## monoclinic MnTe₂S₆ (C2/m, No. 12), neutral vacancy on the Te sublattice, 27-atom supercell
PBEsol+DMFT results
largest screened d-shell local moment in the paramagnetic phase: 3.214 μ_B
maximum equal-time d-shell moment: 3.454 μ_B

## monoclinic Ir₄Co (C2/m, No. 12), neutral vacancy on the Ir sublattice, 30-atom supercell
PBEsol+DMFT results
largest screened d-shell local moment in the paramagnetic phase: 0.632 μ_B
maximum equal-time d-shell moment: 1.623 μ_B

## monoclinic TiVO₃ (P2₁/m, No. 11)
PBEsol+DMFT results
largest screened d-shell local moment in the paramagnetic phase: 0.681 μ_B
maximum equal-time d-shell moment: 1.813 μ_B
ratio of the quasiparticle effective mass to the band mass: 2.184

## Zr3NiCu2Al3 (P-62m)
PBEsol+DMFT results
largest screened d-shell local moment in the paramagnetic phase: 0.022 μ_B
maximum equal-time d-shell moment: 1.000 μ_B
ratio of the quasiparticle effective mass to the band mass: 1.015